- La3In5 (#63), Sn atom occupying an In lattice site (SnIn) (site 3 of 3), 1-in-20 replacement: HISS density of states within about 0.4 eV of the Fermi level 0.518 states/eV per atom